1. ZrSnS2Se2 [Pmn21], sheet, 3 layers: PBEsol (remark: doubtful) electron affinity (EA) 6.12 eV
2. W₃MoS₈ [Pm], isolated sheet, 2 layers: r2SCAN+rVV10 (remark: doubtful) electron affinity (EA) 4.18 eV
3. GaAs [P4₂/mnm], (100) surface plane, 17.3 Å film: PBEsol+D3(BJ) electron affinity (EA) 4.19 eV [experimental value: GaAs (F-43m): electron affinity 4 eV (single crystal, (100) face, photoemission yield spectroscopy)]
4. Li2PbF6 [P-31m], (11-20) surface, 10.1 Å film: PBEsol electron affinity (EA) 7.16 eV
5. Cd₃Zn₂S₃Se₂ [Imm2], (100) surface plane, 4.0 Å film: HSE06 electron affinity (EA) 3.31 eV
6. Pt2SSe3 [Cm], sheet, 2 layers: BEEF-vdW (remark: doubtful) electron affinity (EA) 5.16 eV
7. BaSeS [Cmcm], isolated sheet, 2 layers: r2SCAN+D3(BJ) electron affinity (EA) 3.31 eV
8. SnBr₂ [P-3m1], isolated sheet, 4 layers: rev-vdW-DF2 electron affinity (EA) 4.58 eV
9. GeSi2 [I41/amd], (110) surface, 9.6 Å film, hydrogen-capped: WC electron affinity (EA) 3.72 eV
10. Rb2PdP2 [Cmcm], (100) surface, 13.0 Å film: HSE06 electron affinity (EA) 1.75 eV
11. WMoO6 [Pm], sheet, 1 layer: r2SCAN+rVV10 (remark: doubtful) electron affinity (EA) 7.62 eV
12. Y₂LuScO₆ [P2₁/c], (010) surface plane, 10.9 Å film: r²SCAN electron affinity (EA) 1.84 eV
13. B5P2AsSb2 [C2], (100) surface, 15.3 Å film: HSE06 electron affinity (EA) 4.26 eV
14. Ba2TiSe4 [I4/mmm], (100) surface, 9.8 Å film: optB88-vdW electron affinity (EA) 4.19 eV
15. Bi₂S₃ [R-3c], (0001) surface plane, 9.3 Å film: r²SCAN electron affinity (EA) 3.52 eV
16. BaSe3 [Cmcm], (001) surface, 8.8 Å film: LDA electron affinity (EA) 3.95 eV
17. In6P2As3Sb [P2/m], (110) surface, 3.4 Å film: r²SCAN electron affinity (EA) 4.56 eV
18. Na₂LiCoH₆ [Fm-3m], (110) surface plane, 7.4 Å film: r²SCAN electron affinity (EA) 2.55 eV
19. Sn2S3Se [Cm], sheet, 1 layer: HSE06@PBE (remark: doubtful) electron affinity (EA) 5.09 eV
20. Cs₂HgClBr₃ [Immm], (100) surface plane, 13.6 Å film: PBEsol electron affinity (EA) 4.22 eV
21. Mg3MoN4 [C2/m], (100) surface, 9.0 Å film: AM05 electron affinity (EA) 2.29 eV
22. PbAl2ZrO6 [P-3m1], (10-10) surface, 11.9 Å film: r²SCAN electron affinity (EA) 2.91 eV
23. wolframite InNbO₄, (001) surface plane, 10.3 Å film: PBEsol electron affinity (EA) 4.09 eV
24. Zr₃S₂Se₄, neutral S_Se center (site 2 of 2) in a sheet, 27-atom cell: HISS electron affinity (EA) 4.96 eV